Simulation summary

Lu2Hf2O7 (C2/m) by r2SCAN => D_calc 7.92 g/cm³, energy relative to competing phases 129 meV per atom, cohesive energy of the solid 7.47 eV atom⁻¹; vs experimental value: Lu2Hf2O7 (defect-fluorite, Fm-3m): density = 9.95 g/cm³
Lu2HgO4 (C2/m) by r2SCAN => D_calc 10.39 g/cm³, energy relative to competing phases 17 meV per atom, cohesive energy of the solid 5.78 eV atom⁻¹
Mg2(O2)Cl2 (P-3m1) by r2SCAN+rVV10 => D_calc 2.72 g/cm³, energy relative to competing phases 172 meV per atom, cohesive energy of the solid 3.94 eV atom⁻¹
Ba2Pd6Si (P-3m1) by r2SCAN => D_calc 8.66 g/cm³, cohesive energy of the solid 4.24 eV atom⁻¹, Fermi-level density of states 0.238 per eV per atom
Sn4SF6 (R3) by r2SCAN+rVV10 => D_calc 4.98 g/cm³, energy relative to competing phases 58 meV per atom, cohesive energy of the solid 4.06 eV atom⁻¹
ordered LiSrGa0.75Al0.25N2 (P-1) by r2SCAN => D_calc 4.65 g/cm³, energy relative to competing phases 28 meV per atom, cohesive energy of the solid 4.01 eV atom⁻¹
ZnNiMnO4 (P4_122) by r2SCAN+U => D_calc 5.69 g/cm³, energy relative to competing phases -41 meV per atom
Li3AlP2 (Cmce) by r2SCAN+rVV10 => D_calc 1.88 g/cm³, energy relative to competing phases -82 meV per atom, cohesive energy of the solid 3.47 eV atom⁻¹; vs experimental value: Li3AlP2 (orthorhombic): density = 1.9 g/cm³
Al12Ge (R-3) by r2SCAN => D_calc 3.15 g/cm³, energy relative to competing phases 47 meV per atom, cohesive energy of the solid 3.57 eV atom⁻¹, Fermi-level density of states 0.37 per eV per atom
Ba2ZnGa (P21/m) by r2SCAN => D_calc 4.94 g/cm³, energy relative to competing phases 6 meV per atom, cohesive energy of the solid 2.43 eV atom⁻¹, Fermi-level density of states 0.71 per eV per atom
La3Ta2N6 (I4/mmm) by r2SCAN => D_calc 8.57 g/cm³, energy relative to competing phases -150 meV per atom, cohesive energy of the solid 6.77 eV atom⁻¹, Fermi-level density of states 0.16 per eV per atom
Sc2AlTe (Cmcm) by r2SCAN => D_calc 4.37 g/cm³, energy relative to competing phases 27 meV per atom, cohesive energy of the solid 4.36 eV atom⁻¹, Fermi-level density of states 0.67 per eV per atom
CaRe9Ru50 (Pm) by r2SCAN => D_calc 13.58 g/cm³, energy relative to competing phases 52 meV per atom, cohesive energy of the solid 6.42 eV atom⁻¹, Fermi-level density of states 0.76 per eV per atom
Mg2Sn3Se7S (P2_13) by r2SCAN+rVV10 => D_calc 5.00 g/cm³, energy relative to competing phases 51 meV per atom, cohesive energy of the solid 3.51 eV atom⁻¹
Hg3Cd8RuTe8Se4 (Cm) by r2SCAN+rVV10 => D_calc 6.32 g/cm³, energy relative to competing phases 150 meV per atom, cohesive energy of the solid 2.42 eV atom⁻¹
BaTa2O6 (Pbam) by r2SCAN => D_calc 7.93 g/cm³, energy relative to competing phases -47 meV per atom, cohesive energy of the solid 7.17 eV atom⁻¹; vs experimental value: BaTa2O6 (hexagonal, P6/mmm): density = 7.65 g/cm³ (experimental density)
Cu12Zn6Ge5TeSe24 (C2) by HSE06 => D_calc 5.45 g/cm³
Mg6Nb5O17(PO4) (Cm) by r2SCANh => D_calc 3.78 g/cm³, energy relative to competing phases 71 meV per atom
NaSc3B4Sb2 (P-3m1) by r2SCAN => D_calc 4.83 g/cm³, energy relative to competing phases 144 meV per atom, cohesive energy of the solid 5.01 eV atom⁻¹, Fermi-level density of states 0.35 per eV per atom
CrB-type ThRh by r2SCAN => D_calc 11.99 g/cm³, energy relative to competing phases -131 meV per atom, cohesive energy of the solid 6.69 eV atom⁻¹, Fermi-level density of states 0.58 per eV per atom
CuAl3 (Pmm2), non-spin-polarized by r2SCAN => D_calc 4.08 g/cm³, cohesive energy of the solid 3.66 eV atom⁻¹, Fermi-level density of states 0.363 per eV per atom
La6Ti4TcSb6SiO36 (P3) by r2SCAN => D_calc 5.60 g/cm³, energy relative to competing phases 11 meV per atom, cohesive energy of the solid 5.89 eV atom⁻¹
CoBe4Si (P-6m2) by r2SCAN => D_calc 4.00 g/cm³, energy relative to competing phases 82 meV per atom, cohesive energy of the solid 4.19 eV atom⁻¹, Fermi-level density of states 0.30 per eV per atom
CaMgW2N4 (P-3m1) by r2SCAN+rVV10 => D_calc 9.78 g/cm³, energy relative to competing phases 12 meV per atom, cohesive energy of the solid 6.14 eV atom⁻¹
V2O3(SO4)2 (C2), non-spin-polarized by r2SCAN+rVV10 => D_calc 3.21 g/cm³, cohesive energy of the solid 5.00 eV atom⁻¹
Ni2CuAl3 (Cmmm) by r2SCAN => D_calc 6.00 g/cm³, energy relative to competing phases 11 meV per atom, cohesive energy of the solid 4.54 eV atom⁻¹, Fermi-level density of states 0.27 per eV per atom
Na2Zn3O4 (C2/c) by r2SCAN => D_calc 4.61 g/cm³, energy relative to competing phases 34 meV per atom, cohesive energy of the solid 3.55 eV atom⁻¹
InAl2As3 (Pmn2_1) by r2SCAN+rVV10 => D_calc 4.46 g/cm³, energy relative to competing phases 19 meV per atom, cohesive energy of the solid 3.73 eV atom⁻¹
Ca2Mg2ThGe3O12 (Ibca) by r2SCAN => D_calc 5.19 g/cm³, energy relative to competing phases 100 meV per atom, cohesive energy of the solid 5.66 eV atom⁻¹
Sc4Ti4WRu6Ir (Fm-3m) by PBEsol => D_calc 9.24 g/cm³, energy relative to competing phases 126 meV per atom, Fermi-level density of states 0.74 per eV per atom
MgSnI4 (P2_1/m) by r2SCAN => D_calc 4.51 g/cm³, energy relative to competing phases 8 meV per atom, cohesive energy of the solid 2.54 eV atom⁻¹
Bi2O3 (P-1) by r2SCAN+D4 => D_calc 8.93 g/cm³, energy relative to competing phases 40 meV per atom; vs experimental value: Bi2O3 (bismite, P21/c): density = 9.37 g/cm³